## the intermediate in the aqueous cleavage of the B-O bond of [B(OH)3-OSiH3]⁻ (a cluster model of borosilicate glass) by acid hydrolysis with H3O⁺, 3 further explicit waters, etchant at 1 mol/L, dissociative path; at this point: with the bond broken and nothing in its place
ωB97M-V/SMD//B3LYP-D4 results
intrinsic atomic orbital charge on the central B: 0.96 e
intrinsic atomic orbital charge on the leaving O: -0.90 e

## intermediate in the aqueous cleavage of the B-F bond of [B(OH)3-F]⁻ by water, 3 further explicit waters, in pure water, dissociative path; at this point: with the bond broken and nothing in its place
ωB97M-V/SMD//B3LYP-D4 results
intrinsic atomic orbital charge on the central B: 0.96 e
intrinsic atomic orbital charge on the leaving F: -0.70 e

## intermediate in the aqueous cleavage of the B-O bond of [B(OH)2(OOH)-OH]⁻ by H2O2 (keeping its O-O bond), 3 further explicit waters, etchant at 1 mol/L, dissociative path; at this point: with the bond broken and nothing in its place
ωB97M-V/SMD//B3LYP-D4 results
intrinsic atomic orbital charge on the central B: 0.96 e
intrinsic atomic orbital charge on the leaving O: -0.78 e